Calculated properties

| formula | system | theory | remark | distance from C to the nearest W [Å] |
|---|---|---|---|---|
| C_W in WSi2(112) (tetragonal, Si-terminated, site depth 3.1 Å) | C relaxes off the site | rev-vdW-DF2 | a host atom moved far off its site; metastable, as a structure with a displaced host atom lies lower | 2.34 |